DFT results

Hf5Zr2C7 (I4/mmm), N substituting for C (next to 2 Hf and 4 Zr), 14.3% N by r²SCAN -> cell parameter a 3.282 Å, lattice constant c 32.57 Å, mean distance between the dopant and its 6 nearest neighbours 2.333 Å, relative change in volume per atom -1.048 %
Sc2Ca2Sb2P(100) slab (No. 139), thickness t = 7.2 Å by HSE06 -> density of electronic states g(E) within roughly 0.2 eV on either side of the Fermi level 0.355 states/eV per atom
Mg4SiGeO8 (P3m1) by rigid-ion Morse (force field) -> B0 110 GPa
Zn4SSe3 (No. 156) by HISS -> calculated band gap Eg 2.91 eV
In2ZnY (No. 123), neutral Zn-on-In antisite, 32-atom simulation cell, with respect to the elemental phases by HSE06 (remark: doubtful: it includes the strain energy of another functional's geometry) -> energy of formation 0.34 eV
CrMo7N8 (No. 156), W-on-Mo substitution (site 3 of 3), 1-in-14 replacement by r²SCAN -> density of electronic states g(E) within roughly 0.4 eV on either side of the Fermi level 0.391 states/eV per atom
ZrNbO4 (C2/m) by r²SCAN -> cell parameter a 13.45 Å, b 3.885 Å, lattice constant c 6.869 Å, density 4.901 g/cc, average nearest-neighbour interatomic distance 1.974 Å, angle between the a and c axes of the conventional cell 110.4 degrees
Hf2Sn3Se10 (C2/m) by rVV10 -> cell parameter a 13.77 Å, b 3.866 Å, lattice constant c 15.11 Å, density 6.223 g/cc, average nearest-neighbour interatomic distance 2.736 Å, angle between the a and c axes of the conventional cell 94.67 degrees